the reaction AlH(CH3)2I* + Cu* → AlH(CH3)I* + Cu(CH3)* on Al/Cu-terminated η2-CuAl(001) (axes b < c < a); optB88-vdW//rev-vdW-DF2 (remark: the same calculation in rev-vdW-DF2 missed its lab check); ΔE‡ from the separately adsorbed reactants 0.83 eV
(0001) surface of β-Si3N4 covered with NH2 (6.0 nm⁻²) and NH (6.0 nm⁻²), reaction N-SiH(NH2)(NMe2)* + NH3 → N-SiH(NH2)2* + HNMe2 (co-reactant's ligand exchange; following N-H* + SiH(NMe2)3 → N-SiH(NMe2)2* + HNMe2 and then N-SiH(NMe2)2* + NH3 → N-SiH(NH2)(NMe2)* + HNMe2; the grafted Si is bonded to one NH of the surface), lateral cell size 1.50 nm²; r²SCAN+rVV10; highest occupied level of the slab relative to the vacuum level before the reaction -4.42 eV; slab LUMO energy relative to vacuum before the reaction step -0.64 eV; ε_HOMO of the product slab relative to the vacuum level after removal of any volatile product -4.18 eV; vacuum-aligned lowest empty level of the slab after reaction and purge of any gaseous product -0.50 eV
the aqueous cleavage of the Ge-Ge bond of GeH(GeH3)(OH)-GeH3 (a cluster model of germanium) by water (helped by NH3), 3 further explicit waters, etchant at 1 mol/L, associative path; B3LYP-D4/C-PCM (remark: this method missed its lab check; ωB97M-V's barriers for Ge and SiGe are far above those from measured etch rates); increase in Gibbs energy at 25 °C across the pair of points setting the barrier in ωB97M-V 114.4 kJ/mol
amorphous In-Ga-O with In:Ga = 1:5, O atom (bonded to 3 Ga at 1.84 to 1.97 Å), pristine, quenched model 3; r²SCAN with semicore states (remark: such values missed their lab check; a learned potential made the glass); ¹⁷O quadrupole coupling C_Q (eQV_zz/h) 5.28 MHz
NiSi (MnP-type) (011) twin GB with O interstitials, with 1.51 solute atoms per square nanometre; r²SCAN (remark: not checked against measurements); energy of segregation from the same kind of site in bulk NiSi to the most stable site (negative if bound) -0.48 eV
non-crystalline Ga2O3, O atom (bonded to 3 Ga at 1.86 to 1.90 Å) (the higher in coupling of 2 such), pristine, quenched model 8; LAK on r²SCAN geometries (remark: such values missed their lab check; a learned potential made the glass); ¹⁷O quadrupole coupling C_Q (eQV_zz/h) 5.61 MHz
gaseous SiCl2(NCO), name: dichloro(isocyanato)silicon; G0W0@ωB97X-D3(BJ)//ωB97X-D3(BJ) (remark: not checked against measurements); ionization energy of occupied level 19, counted from the highest, degenerate levels grouped 34.6 eV
elementary step MoOCl4* → MoOCl3* + Cl* on CH3-covered Mo(321) with 7.2 preadsorbed CH3 per nm², lateral cell area: 1.11 nm²; harmonic transition-state theory on r²SCAN+rVV10//rev-vdW-DF2 (remark: the same calculation in rev-vdW-DF2 missed its lab check on clean surfaces' barriers; the saddle has no imaginary mode on a rigid slab; the layer rearranges into a higher form than its reference, and a lower one may exist; the search may have missed a lower arrangement of the layer; any barrier to entering the layer is left out; may be too fast, as any rise to the separated fragments isn't counted); log10 of the probability of reaction per impinging gas molecule at 300 °C, provided the layer does not block it 0.0
O/Ir(111), 9 O adatoms per cell (15.5 nm⁻²), the most weakly bound one in its preferred site while the rest remain adsorbed; rev-vdW-DF2 (remark: metastable, as a structure with a displaced host atom lies lower); vertical offset of O above the highest atoms of the clean substrate 1.36 Å; minimum O–Ir interatomic distance 2.03 Å; minimum separation between this O and the remaining O adatoms 2.73 Å
Si0.5Ge0.5(100)-(2×1), with one H on each dimer atom, C atom (in C2H5Zn; bonded to 2 H, C and Zn) of the adsorbed product of the step Si-H* + ZnEt2 → Si-ZnEt* + C2H6, coverage 0.82 per nm²; r²SCAN ΔSCF on r²SCAN+rVV10 geometries (remark: its lab check passed, but had no case like this; one random arrangement of the alloy; the product may have lower forms); C 1s BE (vs. E_vac of the adsorbate-free surface, one-point calibration to experiment) 288.36 eV
amorphous Ga-Zn-O with Ga:Zn = 1:1, Ga atom (bonded to 4 O; 2.06 Å from the defect) at an O vacancy (charge 0; the missing O was bonded to 3 Ga; nearest metals Ga at 1.5 Å, Ga at 1.9 Å, Ga at 2.1 Å, Zn at 3.2 Å and Zn at 3.6 Å); r²SCAN (remark: such values missed their lab check; a learned potential made the glass; includes a lasting rearrangement of the glass); ⁷¹Ga quadrupolar coupling constant C_Q -13.8 MHz; asymmetry ηQ of the quadrupole coupling tensor 0.10
nickel disilicide (NiSi2) in Fm-3m; r²SCAN+rVV10 on rescaled r²SCAN geometries; ΔEf -0.4 eV/atom [experiment: formation enthalpy -20.7 kcal/mol (CaF2 type)]
substrate-free HfO2 film 6 cation layers thick, cut parallel to the (010) plane of the antipolar Pbca crystal, Miller indices refer to a 10.0 × 5.2 × 5.0 Å cell, 2 O per 50 Å² cell on each surface replaced by 2 F each; r²SCAN+rVV10 (remark: not checked against measurements; the bare film is only metastable); E_sub per substitution of 2 F for one O on the pristine slab, using HF and producing H2O (negative when energetically favoured) -3.243 eV; ΔIP vs. bare film (bulk VBM reference, mean of both surfaces) -0.92 eV
a (111) superlattice of perovskite BaTiO3 and BaZrO3, 3 and 1 cation planes in turn, stress-free, space group Cm, pseudocubic axes a ≤ b ≤ c; r²SCAN+rVV10 (remark: not checked against measurements; functionals give different space groups); polar displacement parallel to a averaged over titanium sites 0.059 Å; mean Ti polar displacement along the b axis 0.066 Å; polar displacement parallel to c averaged over titanium sites 0.093 Å
rock-salt magnesium oxide, boron–fluorine defect pair (BMg–FO), charge 0, atom: O with 1 B at 1.46 Å and 5 Mg at 2.06 to 2.33 Å, 1.5 Å from the defect; r²SCAN; ground-state Bader charge of O -1.69 e; change in O Bader charge relative to the perfect crystal -0.02 e
AlN(0001) slab with three F adatoms per four first-layer Al atoms, C atom (bonded to 3 H and Si, and to Al of the surface) of intact adsorbed SiMe3(NMe2), adsorbate coverage of 1.00 per nm²; r²SCAN ΔSCF on r²SCAN+rVV10 geometries (remark: not checked against measurements; the slab has an unscreened polarization field; a bond of the surface opens); C 1s core-level shift (CLS) from the C site with 3 H and one Si as nearest neighbors in an isolated DMATMS molecule 0.67 eV; C 1s XPS binding energy shift due to initial-state effects, relative to C attached to 3 H and Si in N-(trimethylsilyl)dimethylamine (TMSDMA) vapor 2.15 eV; core-hole screening contribution to the C 1s BE shift with respect to C bonded to 3 H and one Si in the free Me3SiNMe2 molecule -1.48 eV
dissociation of adsorbed SiClOC(CH3)(CHC(CH3)(O)) into adsorbed SiOC(CH3)(CHC(CH3)(O)) and an adsorbed Cl atom on the Co/Si-terminated (110) surface of CoSi2; optB88-vdW//rev-vdW-DF2 (remark: the same calculation in rev-vdW-DF2 missed its lab check); activation energy from the adsorbed reactant 0.79 eV
clean Ru(0001), band of the rock of CH2 bonded to O and Ru (mixed with the twist of CH2 bonded to O and Ru; one mode per cell) at the reacting site after the step OMe* → H2C=O* + H* (earlier: OMe is adsorbed alone), A_cell = 1.0 nm²; r²SCAN+rVV10 (remark: the product may have lower forms); contrib. of named motion to band 64 %
ZrO2 in the tetragonal P42/nmc structure with Ga replacing 12.5% of the cations, charge-balanced by vacancies on 3.12% of the O sites, lattice-matched to the polar phase's (111) plane under 0% biaxial strain, own minimum-energy orientation, cation disorder from a single Zr28Ga4O62 SQS; r²SCAN+rVV10 (remark: not checked against measurements; the tetragonal cell is distorted, and is tetragonal only on average); tr(ε∞)/3 4.92
A-type lanthanum oxide, silicon–zirconium defect pair (SiLa–ZrLa), charge +1, spin 1/2, about Cs symmetry, nucleus: La with 7 O at 2.40 to 2.66 Å, 4.01 Å from the atom with the most spin, mean of 2 alike; PBEsol on HSE06 geometries (remark: hardly checked against measurements for such a metal; this charge is never the stable one; the isotropic part lacks core polarization); isotropic hyperfine constant a_iso of ¹³⁹La 23.8 MHz; b(¹³⁹La) (A∥ = a_iso + 2b) 0.86 MHz
rutile germanium dioxide in P42/mnm, fluorine–nitrogen defect pair (FO–NO), charge +1, spin 1/2, about C2v symmetry, nucleus: N with 3 Ge at 1.89 to 1.97 Å, part of the defect and with the most spin; PBEsol on HSE06 geometries; ¹⁴N isotropic hyperfine coupling constant 24.1 MHz; axial part b of the ¹⁴N hyperfine interaction (A∥ = a_iso + 2b) 36.6 MHz; CQ(¹⁴N) 2.35 MHz; ∫(ρ↑ − ρ↓) dV over the atom's Voronoi cell 0.768 electrons
m-zirconia, lanthanum–hydrogen defect pair (La_Zr–H_i), -1 charge state, S = 1/2, symmetry close to C1; DD-PBE0 on HSE06 geometries (remark: this charge is never the stable one); total net spin on hydrogen atoms 0.02 electrons; total net spin on lanthanum atoms 0.01 electrons; total net spin on oxygen atoms 0.32 electrons; total net spin on zirconium atoms 0.65 electrons
Ge dangling bond back-bonded to two Ge and one O near the HfO2/Ge(001) interface, 0.4 Å into the Ge from interface 2, the lower (001) face of Ge against HfO2, total charge 0, reaction: Ge• + H2 → Ge-H + H; LC-ωPBE (remark: one path at one site in one model; not checked against measurements); reaction energy at infinite separation of reactants and products 1.22 eV
Si–Si scission by NH2O⁻(aq) at SiF-Si in a Si(111) cluster model (corner site, H-terminated Si10 cage), associative pathway, 3 additional explicit waters, etchant concentration 1 mol/L; LC-ωPBE-D3(BJ)/SMD//B3LYP-D4 (remark: this method missed its lab check); ΔG‡ at 25 °C (maximum rise in G from the reactants or any prior minimum) 62.5 kJ/mol; log10 of the pseudo-first-order Eyring rate constant per bond in s⁻¹ at 25 °C and 1 mol/L etchant 1.8